Simulation summary

Task: estimate the PET-OMat-S (machine-learned potential) result for Ga3AlO6 [R3] (+1.5% biaxial strain in the (0001) plane).
Answer: volume 10 Å³ per atom

Q: What does PBE give for Cu2P2O7 [C2, monoclinic] (using the Cu2V2O7 cell parameters)?
A: The total magnetic moment per atom is 0.0 μ_B/atom.

Q: What does PBEsol give for Sr2HfNbO6 [I4/m, tetragonal]?
A: The mass density is 6.837 g/cm3, the mean nearest-neighbour (NN) spacing is 2.144 angstrom, the unit-cell parameter a is 5.680 angstrom, the unit-cell edge length c is 8.169 angstrom and the average nearest-neighbor distance at the 6-coordinate Nb site is 2.017 angstrom.

Q: What does PBE give for Re11MnC4 [Amm2, orthorhombic]?
A: The largest atomic spin magnetic moment is 0.010 μ_B.